DFT results

orthorhombic BiInMg₂ (space group Pmmn, No. 59)
functional: vdW-DF3-opt1
theoretical band gap: 0.00 eV

LiCrBr4 (space group P2/m), sheet, 1 layer
functional: rVV10
theoretical band gap: 0.89 eV

Sn3GeSi2 (space group I-4m2)
functional: r²SCAN
theoretical band gap: 0.51 eV

tetragonal Al₄CuMo (space group P4/mmm, No. 123), (101) slab, thickness t = 6.7 Å
functional: HISS
theoretical band gap: 0.00 eV